Simulation summary

Within DFT-PBEsol, P on Si's site in PtSi (Pnma) (remark: the crystal distorts easily, so it may depend on the cell) is found to have a relaxation volume (192-site supercell) of 1.0 Å³, a distance from the defect atom to the nearest Pt atom of 2.40 Å and a Bader charge of the P defect atom of 0.13 e.
The vacancy-H pair (V_{Al}–H_{i}) in AlN (ground-state configuration in each charge state) was studied in DFT (r2SCAN) (remark: not checked against measurements), where its relaxation volume (charge -1, Fermi level at the valence band top) equals 2.9 Å³, its relaxation volume (charge -1, Fermi level at the conduction band bottom) equals -3.8 Å³, its slope of the formation energy with tensile biaxial strain in the (001) plane (charge -1, Fermi level at the valence band top) equals -201 meV/%, its slope of the formation energy with tensile strain under uniaxial stress along [100] (charge -1, Fermi level at the valence band top, minimum over orientations) equals -83 meV/% and its slope of the formation energy with tensile strain under uniaxial stress along [100] (charge -1, Fermi level at the valence band top, maximum over orientations) equals -66 meV/%.
Cu on Co's site in fluorite-type CoSi2 (Fm-3m) was studied in DFT-PBEsol (remark: not checked against measurements), where its relaxation volume equals 3.2 Å³, its slope of the formation energy with tensile biaxial strain in the (001) plane equals -31 meV/% and its slope of the formation energy with tensile strain under uniaxial stress along [100] equals -10 meV/%.
Within DFT (r2SCAN), the Mg–vacancy pair (Mg_{Ir}–V_{Ir}) in Ir (at the global minimum of its migration energy profile) (remark: the same calculation in PBEsol missed its lab check) is found to have a relaxation volume of -4.0 Å³.
The Ta vacancy at the coherent twin boundary on (112) in Ta (Im-3m) (after sliding sideways from the ideal structure) was studied in DFT (r2SCAN), where its relaxation volume (far from the fault) equals -7.7 Å³.
The F-F pair (F_{i}–F_{i}) in 4H-SiC (ground-state configuration in each charge state) was studied in DFT (r2SCAN) (remark: not checked against measurements), where its relaxation volume (charge 0) equals 17.3 Å³, its slope of the formation energy with tensile biaxial strain in the (001) plane (charge 0) equals -539 meV/%, its slope of the formation energy with tensile strain under uniaxial stress along [100] (charge 0, minimum over orientations) equals -286 meV/% and its slope of the formation energy with tensile strain under uniaxial stress along [100] (charge 0, maximum over orientations) equals -89 meV/%.
An interstitial H atom in wurtzite BeO (P63mc, no. 186) (at the global minimum of its migration energy profile) was studied in DFT (r2SCAN) (remark: not checked against measurements), where its relaxation volume (charge -1, Fermi level at the valence band top) equals 6.6 Å³ and its relaxation volume (charge -1, Fermi level at the conduction band bottom) equals -1.3 Å³.
A Ga-on-Si substitution in B31 NiSi was studied in DFT-PBEsol (remark: not checked against measurements), where its relaxation volume equals 2.3 Å³, its slope of the formation energy with tensile biaxial strain in the (001) plane equals -12 meV/% and its slope of the formation energy with tensile strain under uniaxial stress along [100] equals -13 meV/%.